Q: What does PET-OMAD-S (machine-learned potential) give for mercury substituting for indium (2-fold site) in IrIn3 in P42/mnm (1 in 24)?
A: The substitution energy is -0.04 eV.

Task: estimate the r2SCAN meta-GGA result for Ga substituting for Ge in SrMg6Ge2 in P4/mmm (1 in 8).
Answer: substitution energy 0.24 eV